- Li₂MnF₆ (lithium hexafluoromanganate(IV)) (space group R3): r2SCAN+U incompressibility 42 GPa
- SrCdHf₂N₄ (space group R3̄m): r2SCAN+rVV10 incompressibility 185 GPa
- ZnAl₂S₄ (zinc aluminum sulfide) (space group I4̄): r²SCAN incompressibility 52 GPa
- MnTiO₄ (space group Cmmm): r2SCAN+U incompressibility 240 GPa
- Hg₂AuAlTe₄ (space group I4̄2m): r2SCAN+rVV10 incompressibility 49 GPa
- LiSc2Cu (space group F-43m): r²SCAN incompressibility 55 GPa
- Os₂AgB₃ (space group P3̄m1): r2SCAN+rVV10 incompressibility 240 GPa
- TiTaSbO₆ (space group C2): r²SCAN incompressibility 122 GPa
- CdSn₂I₆ (space group R3̄): r2SCAN+rVV10 incompressibility 16 GPa
- Lu₆C₂O₂N (space group C2/m): r²SCAN incompressibility 136 GPa
- Cu5V2O8 (space group P-1): r2SCAN+U incompressibility 54 GPa
- RaHfSe₃ (space group C2/m): r2SCAN+rVV10 incompressibility 41 GPa
- Tl₄Ca₃O₉ (space group C2/m): r2SCAN+rVV10 incompressibility 128 GPa
- skutterudite RuSb₃: r²SCAN incompressibility 95 GPa
- CaTa₂CN₂ (space group P6₃/mmc): r²SCAN incompressibility 245 GPa
- Ta₂W₃Si₁₀ (space group C2/m): r²SCAN incompressibility 217 GPa